We ran r²SCAN on interstitial B in a stack of orthorhombic Hf0.5Zr0.5O2 between TiN(111) electrodes with 5.6 more O per nm² (1.6 Å from the electrode's outer plane at interface 1, 6.3×10¹³ per cm²) (remark: one site in one model; the defect moves or rebonds away from this site; another form of the defect shifts it differently; the oxide holds a little charge at the Fermi level; only its sign was checked against measurements) and found that its shift of the electron barrier (positive if the effective work function rises) is 0.13 eV.
When H-for-O substitution in a monoclinic ZrO2(010) stack with TiN(001) electrodes on both sides and 5.5 extra O per nm² (site coordinated to 1 Ti and 2 Zr, 2.0 Å from the electrode's surface plane at interface 1, 9.2×10¹³ cm⁻²) is calculated with HSE (remark: one site in one model; the defect moves or rebonds away from this site; includes another atom's leaving its site; includes a wider rearrangement of the stack; only its sign was checked against measurements), the shift of the electron barrier (positive if the effective work function rises) is -0.05 eV.